(010) Ag2CdSnTe3S surface in Cm, no. 8 by r²SCAN+rVV10 (remark: perhaps lowered by a distortion) -> surface energy 0.5 J/m2
ZrCuZn5 in P4/mmm by r2SCAN -> E_f -0.2 eV/atom